{"compound": "Cd3HgSe2Te2", "space_group": "No. 6", "system": "neutral vacancy on the Te sublattice (next to 3 Cd and 1 Hg), supercell of 32 atoms", "method": "r2SCAN", "mean outward shift of the defect site's first shell of neighbours [Å]": -0.413, "largest shift of a host atom [Å]": 2.535}
{"compound": "K2Na2SSe", "space_group": "P4mm", "system": "neutral Se-on-S antisite, 48-atom cell", "method": "HSE06", "largest shift of a host atom [Å]": 0.095}
{"compound": "YCuPb", "system": "(10-10) film, around 8 Å in thickness", "method": "r2SCAN", "density of states within about 0.2 eV of the Fermi level [states/eV per atom]": 0.566}
{"compound": "Mg3CrN4", "space_group": "Pmn21", "system": "O substituting for N (site 2 of 3), 1 in 16", "method": "PBEsol", "substitution energy [eV]": -2.77}
{"compound": "LaYCu2Si2", "system": "(11-20) film, ca. 8 Å thick, in the ordered crystal's own setting, outermost Cu sites occupied by Au", "method": "PBEsol", "density of states within about 0.2 eV of the Fermi level [states/eV per atom]": 0.542}
{"compound": "Al3P2As", "space_group": "No. 4", "system": "Si at the P position (site 2 of 2), sublattice concentration 1/16", "method": "DD-RSH-CAM", "calculated widest gap near the Fermi level [eV]": 1.712, "net spin moment of the cell [μB]": 1, "largest spin moment on one atom [μB]": 0.139}
{"compound": "In8As5Sb3", "space_group": "No. 6", "system": "Ti at the In position (site 8 of 8), sublattice concentration 1/16", "method": "SevenNet-0+D3(BJ) (machine-learned potential)", "substitution energy [eV]": -0.08}
{"compound": "CaNiPt3O8", "space_group": "No. 166", "system": "neutral Ni-on-Pt antisite defect, relative to the pure elements, supercell of 26 atoms", "method": "HSE06", "formation energy [eV]": -0.30}
{"compound": "CoPd2Pt2Ni4", "space_group": "No. 44", "method": "HSE06", "density of states within about 0.4 eV of the Fermi level [states/eV per atom]": 0.346, "spin polarisation near the Fermi level [%]": -30.21, "largest spin moment on one atom [μB]": 2.412}
{"compound": "Sc4Rh2NiGa", "space_group": "No. 166", "method": "LDA", "density of states within about 0.4 eV of the Fermi level [states/eV per atom]": 0.618}
{"compound": "Mg2RuPt9", "space_group": "No. 123", "method": "rev-vdW-DF2", "density of states within about 0.4 eV of the Fermi level [states/eV per atom]": 0.969}
{"compound": "Pt4Si", "space_group": "No. 129", "method": "OFR2", "calculated band gap [eV]": 0.00}